Simulation summary

MgLa2Co2 in Immm, orthorhombic, (010) slab, slab thickness = 11.4 Å; hybrid DFT (HSE06); density of states within about 0.2 eV of the Fermi level 0.524 states/eV per atom